Simulation summary

When free carriers (electrons) in AgP$_3$S$_6$ (P2/c, #13) is calculated with r²SCAN+SOC, the thermoelectric power at 300 K and a carrier density of 1e+18 cm⁻³ is -617 uV/K, the thermoelectric power at 300 K and a carrier density of 1e+19 cm⁻³ is -419 uV/K, the thermoelectric power at 300 K and a carrier density of 1e+20 cm⁻³ is -226 uV/K and the thermoelectric power at 300 K and a carrier density of 1e+21 cm⁻³ is -78 uV/K. When holes in Zn2Ge3O8 (P4332) is calculated with r²SCAN+SOC (remark: The holes are so heavy that they may hop rather than move in bands, which the calculation assumes), the thermoelectric power at 300 K and a carrier density of 1e+18 cm⁻³ is 752 uV/K, the thermoelectric power at 300 K and a carrier density of 1e+19 cm⁻³ is 553 uV/K, the thermoelectric power at 300 K and a carrier density of 1e+20 cm⁻³ is 356 uV/K and the thermoelectric power at 300 K and a carrier density of 1e+21 cm⁻³ is 168 uV/K.